DFT results

HSE06 on r²SCAN geometries gives an O atom (neighbours Zn at 1.90 Å (which has 4 O), Zn at 1.95 Å (4 O), In at 2.08 Å (4 O); 2.97 Å from the defect) at an O vacancy (charge +1; the missing O was bonded to 1 In and 2 Zn; nearest metals Zn at 1.9 Å, In at 2.0 Å, Zn at 2.9 Å, Zn at 3.3 Å and Zn at 3.4 Å) in amorphous In-Zn-O with In:Zn = 1:2 (remark: a learned potential made the glass; it may ionize in a larger cell; this form is never the stable one in HSE06) a net s spin on the atom (in its PAW sphere) of 0.013 electrons and a net p spin on the atom (in its PAW sphere) of 0.081 electrons.

transition-state theory on optB88-vdW//r²SCAN+rVV10 predicts that the reaction Mo(C6H6)2 → C12H11Mo* + H* (by C-H scission) at a full inhibitor layer of acetylacetone (enol) (bound by Hacac → C5H7O2* + ½ H2; 2.7 per nm²), less one molecule per cell, on clean W(110) surface (1.48 nm² cell, gas at 10 Pa) (remark: not checked against measurements; a spectator ligand has slipped on or left its metal; a structure isn't fully relaxed; other bonds change too; with estimated vibrations) has a log10 of the reaction probability per collision (250 °C) of 0.0.

r²SCAN predicts that an In atom (bonded to 5 O; 3.91 Å from the defect) at an O vacancy holding two H (charge +2; as one H on metal and a hydroxyl; the missing O was bonded to 3 In and 1 Zn; nearest metals Zn at 1.9 Å, In at 2.1 Å, In at 2.2 Å, In at 2.4 Å and In at 3.6 Å) in amorphous mixed oxide of indium, gallium and zinc in the atomic proportions 4:1:1 (remark: not checked against measurements; a learned potential made the glass; without the cell's charged background, about 0.2 eV higher per unit of positive charge; with the core hole its sign may differ) has an initial-state In 1s binding-energy shift (relative to its element's mean in the defect-free film) of 0.32 eV and an initial-state In 1s binding-energy shift (relative to the same atom without the defect) of -0.01 eV.

HSE06 predicts that Al2Li3 (space group R-3m) (r2SCAN structure) has a product ρλ of resistivity and mean free path (constant mean free path, along a) of 16.4 ×10⁻¹⁶ Ω m², a product ρλ of resistivity and mean free path (constant mean free path, along c) of 18.8 ×10⁻¹⁶ Ω m² and a product ρλ of resistivity and mean free path (constant mean free path, from the conductivity's mean over directions) of 17.1 ×10⁻¹⁶ Ω m².